Computed values

- monoclinic Pt$_{4}$Rh$_{3}$V$_{2}$ in C2/m, #12: r2SCAN Fermi-level density of states 0.95 per eV per atom